Calculated properties

yttrium(III) selenide (Y$_{2}$Se$_{3}$) (space group C2/m) / DFT-LDA / hole effective mass (harmonic mean over directions) 0.429 mₑ / Hill-averaged shear modulus G$_{H}$ 30.87 GPa / Young's modulus E in the Hill approximation 76.27 GPa / polycrystalline Poisson's ratio ν (Hill average) 0.235 / longitudinal sound velocity v$_{l}$ (polycrystalline) 4.165 km/s
TaAu3 (space group P-6m2) / MS2 / average volume per atom 17 Å^3/atom
Ga$_{2}$STe$_{2}$ (space group Imm2) / PET-OMAD-S (machine-learned potential) / average volume per atom 28 Å^3/atom
Cu$_{2}$GeS$_{2}$Te (space group Imm2), -2% strain applied along the [010] axis / r2SCAN meta-GGA / E$_{strain}$ 2.751 meV atom⁻¹ / stress along the uniaxial loading direction (positive for tension) -2.138 GPa